Calculated properties

We ran r2SCAN+DMFT at 600 K with a fixed double counting, paramagnetic on L10 NiPd (double counting: fixed, kelvin: 600) and found that its paramagnetic DMFT band gap is 0.0 eV and its maximum persistent local moment μ_loc (one Cartesian component, paramagnetic DMFT) is 0.52 Bohr magnetons. When NiV3O6 [R3] (double counting: fixed, kelvin: 1000) is calculated with r2SCAN+DMFT at 1000 K with a fixed double counting, paramagnetic, the paramagnetic DMFT band gap is 0.0 eV, the maximum persistent local moment μ_loc (one Cartesian component, paramagnetic DMFT) is 1.70 Bohr magnetons and the largest unscreened (instantaneous) local moment along one axis within DMFT is 1.97 Bohr magnetons. We ran r2SCAN+DMFT at 600 K, paramagnetic on Cr2GeO6 [P42/mnm] (double counting: following, kelvin: 600) and found that its paramagnetic DMFT band gap is 0.0 eV, its maximum persistent local moment μ_loc (one Cartesian component, paramagnetic DMFT) is 1.96 Bohr magnetons and its largest unscreened (instantaneous) local moment along one axis within DMFT is 2.32 Bohr magnetons. We ran r2SCAN+DMFT at 600 K with a fixed double counting, paramagnetic on Co2Pt2N [I4/mmm] (double counting: fixed, kelvin: 600) and found that its paramagnetic DMFT band gap is 0.0 eV. We ran r2SCAN+DMFT at 600 K with no U on the anions, paramagnetic on Cu(BF4)F2 [C2/m] (double counting: following, kelvin: 600) and found that its paramagnetic DMFT band gap is 0.0 eV. When NaFe12As6 [P-31m] (double counting: fixed, kelvin: 600) is calculated with r2SCAN+DMFT at 600 K with a fixed double counting, paramagnetic, the paramagnetic DMFT band gap is 0.0 eV. We ran r2SCAN+DMFT at 600 K, paramagnetic on Mn(SO4)(SeO3) [P-3] (double counting: following, kelvin: 600) and found that its paramagnetic DMFT band gap is 2.8 eV, its maximum persistent local moment μ_loc (one Cartesian component, paramagnetic DMFT) is 2.93 Bohr magnetons and its largest unscreened (instantaneous) local moment along one axis within DMFT is 3.12 Bohr magnetons. We ran r2SCAN+DMFT at 600 K with a fixed double counting, paramagnetic on Fe5Ni6Ga [P-3m1] (double counting: fixed, kelvin: 600) and found that its paramagnetic DMFT band gap is 0.0 eV, its maximum persistent local moment μ_loc (one Cartesian component, paramagnetic DMFT) is 2.35 Bohr magnetons and its largest unscreened (instantaneous) local moment along one axis within DMFT is 2.65 Bohr magnetons. We ran r2SCAN+DMFT at 600 K with a fixed double counting, paramagnetic on tetragonal iron hemiboride (double counting: fixed, kelvin: 600) and found that its paramagnetic DMFT band gap is 0.0 eV. In the lab, Fe2B (I4/mcm) shows a band gap of 0 eV (a metal, no gap). We ran r2SCAN+DMFT at 600 K with a fixed double counting, paramagnetic on MnScN [P4/nmm] (double counting: fixed, kelvin: 600) and found that its paramagnetic DMFT band gap is 0.0 eV, its maximum persistent local moment μ_loc (one Cartesian component, paramagnetic DMFT) is 2.83 Bohr magnetons and its largest unscreened (instantaneous) local moment along one axis within DMFT is 3.21 Bohr magnetons. When Gd2VO2Se2 [R-3m] (double counting: following, kelvin: 600) is calculated with r2SCAN+DMFT at 600 K, paramagnetic, the paramagnetic DMFT band gap is 2.4 eV, the maximum persistent local moment μ_loc (one Cartesian component, paramagnetic DMFT) is 3.00 Bohr magnetons and the largest unscreened (instantaneous) local moment along one axis within DMFT is 3.08 Bohr magnetons. When L12 TaCo3 [Pm-3m] (double counting: fixed, kelvin: 600) is calculated with r2SCAN+DMFT at 600 K with a fixed double counting, paramagnetic, the paramagnetic DMFT band gap is 0.0 eV and the DMFT mass enhancement is 1.40. When dimanganese antimonide (Mn2Sb) [F-43m] (double counting: fixed, kelvin: 600) is calculated with r2SCAN+DMFT at 600 K with a fixed double counting, paramagnetic, the paramagnetic DMFT band gap is 0.0 eV, the maximum persistent local moment μ_loc (one Cartesian component, paramagnetic DMFT) is 3.63 Bohr magnetons and the largest unscreened (instantaneous) local moment along one axis within DMFT is 3.78 Bohr magnetons. We ran r2SCAN+DMFT at 600 K with a fixed double counting, paramagnetic on MgCo4Si2 [P42/mnm] (double counting: fixed, kelvin: 600) and found that its paramagnetic DMFT band gap is 0.0 eV. We ran r2SCAN+DMFT at 600 K with a fixed double counting, paramagnetic on Co2Zn [P21/m] (double counting: fixed, kelvin: 600) and found that its paramagnetic DMFT band gap is 0.0 eV. When Y2Co9Si [Immm] (double counting: fixed, kelvin: 600) is calculated with r2SCAN+DMFT at 600 K with a fixed double counting, paramagnetic, the paramagnetic DMFT band gap is 0.0 eV.